DFT results

Within RPBE//r2SCAN+rVV10, the reaction HF(g) → F(surface) + 1/2 H2(g) on initially bare Si(100), with buckled dimers (p(2×2)), after adsorbing 1.7 F per nm² (1.18 nm² cell) (remark: r2SCAN+rVV10 missed its lab check on metals) is found to have a cumulative average reaction energy up to this coverage, starting from zero of -1.67 eV.